Crystal & Space group & Functional & Median photon energy of the optical transitions [eV] \\
\hline
triclinic ordered ZnAs$_{1.25}$P$_{0.75}$ & P1 & TASK & 5.153 \\